r2SCAN+rVV10 gives a 2D sheet of Sb3Se4 (R-3m) (2L) a vacuum work function of 4.57 eV.
GAM predicts that a (100) film of SrAu2Al2 (about 9 Å thick (on the ordered crystal's own axes)) has a vacuum work function of 3.61 eV.
HSE gives a NiVGe(1 0 0) slab (P21/m) (t_film = 10.9 Å) a vacuum work function of 4.27 eV.
GGA-PBEsol predicts that a ZnCrTi2(1 1 0) slab (P4/mmm) (t_film = 6.5 Å) has a vacuum work function of 4.40 eV.